Computed values

formula; space group; system; theory; result; experiment
TaPb2CGe2; P3m1; at 1 GPa; PBE; density of states within about 0.2 eV of the Fermi energy 0.457 states/eV per atom; -
ZrNbTa2Si4; Pmmm, No. 47; -; PBEsol; density of states within about 0.2 eV of the Fermi energy 0.436 states/eV per atom; -
GePt3S4; Pmmm; on the lattice of SnPt3S4; PBE; density of states within about 0.2 eV of the Fermi energy 0.259 states/eV per atom; -
Zr2Ti3N5; R-3m; -; PBE; density of states within about 0.2 eV of the Fermi energy 0.419 states/eV per atom; -
La3Si2; P4/mbm; -1.5% biaxial strain in the (110) plane, other dimensions held; PBE; "density of states within about 0.2 eV of the Fermi energy 1.097 states/eV per atom; energy difference ΔE with respect to the unstrained lattice 5.073 meV atom⁻¹; mean biaxial stress (tension positive) -2.003 GPa"; -
PtAg2H2; Immm, No. 71; ε_[010] = -0.75%, uniaxial; PBEsol; "density of states within about 0.2 eV of the Fermi energy 0.158 states/eV per atom; energy difference ΔE with respect to the unstrained lattice 0.065 meV atom⁻¹; stress along the uniaxial loading direction (positive for tension) -0.236 GPa"; -
rocksalt HfN; -; -; PBEsol; "density of states within about 0.2 eV of the Fermi energy 0.300 states/eV per atom; mean magnitude of the group velocity on the Fermi surface 11.01 10⁵ m/s; Hill shear modulus 171.5 GPa; Hill-averaged Young's modulus 430.2 GPa; elastic constant C11 650.2 GPa; elastic constant C12 112.7 GPa"; shear modulus = 202 GPa (cubic), Young's modulus = 464 GPa (NaCl type), C11 = 679 GPa (rock salt), C12 = 119 GPa (rock salt)
Cu3Sn; P-6m2, No. 187; -; PBE; density of states within about 0.2 eV of the Fermi energy 0.378 states/eV per atom; -